Compound & Case & Method & Remark & Vertical ionization energy [eV] & Adiabatic ionization energy [eV] & Adiabatic electron affinity [eV] \\
\hline
gaseous ZrOI & name: iodooxozirconium & B2GP-PLYP-D3(BJ)//ωB97X-D3(BJ) & not checked against measurements & 6.98 & 6.99 & 1.54 \\